Simulation summary

formula & case & functional & remark & E_C − ε(+1/-1) with each charge state at its lowest-energy site [eV] \\
\hline
hydrogen interstitial defect in a-In-Zn-O, In/Zn = 1/3 & 153-atom cell, configuration 3 & r2SCAN & a learned potential made the glass; not checked against measurements; the RPA puts such levels lower in energy; the trap may ionise in a larger cell & -1.34 \\